DFT results

Q: What does r2SCAN on r2SCAN+rVV10 geometries give for a surface Cu atom (bonded to 9 Cu, and to Cl of the adsorbate; 0.1 Å above the adsorbate-free surface's top heavy atom; one of 3 alike) beside the adsorbed product of the step MoO2Cl2 → MoO2Cl* + Cl* on pristine Cu(111) (adsorption density 1.14 nm⁻²) (remark: the product may have lower forms)?
A: The Bader charge of Cu (ground state) is 0.14 e, the Bader charge of Cu (with the core hole, counting its charge) is 0.64 e and the range of the initial-state Cu 2p3/2 shifts over the like atoms (highest less lowest) is 0.08 eV.

Q: What does r2SCAN give for an extra Cu atom in amorphous Ta2O5 (charge +2, mean over cells' lowest sites) (remark: a learned potential made the glass)?
A: The Bader charge of Cu is 1.23 e and the net spin moment is 1 μB.

Task: estimate the r2SCAN (VASP) result for Cu interstitial at the (111) ISF in indium(III) arsenide (InAs) in F-43m (in the q = +1 charge state).
Answer: Bader charge of Cu (on the lowest site in the fault) 0.2 e, shortest Cu-As distance (on the lowest site in the fault) 2.480 Å, Bader charge of Cu (far from the fault) 0.2 e and shortest Cu-As distance (far from the fault) 2.490 Å

Q: What does r2SCAN give for an added Cu atom in a-SnO2 (charge state +1, averaged over cells) (remark: a learned potential made the glass)?
A: The Bader charge of Cu (at the transition state of migration) is 0.71 e, the net spin moment (at the transition state of migration) is 0 μB, the distance from Cu to its nearest atom (at the transition state of migration) is 1.81 Å and the strain energy of the glass (at the transition state of migration) is 2.04 eV.